formula & space group & system & method & remark & ⁴⁷Ti quadrupolar coupling constant [MHz] & EFG asymmetry parameter η \\
\hline
monoclinic HfO2 & P21/c & interstitial Ti, charge +1, spin 1/2, about Ci symmetry, nucleus: Ti with 6 O at 2.02 to 2.52 Å and 2 Hf at 2.51 Å, part of the defect and with the most spin & HSE06 hybrid DFT & not checked against measurements & 90.2 & 0.19 \\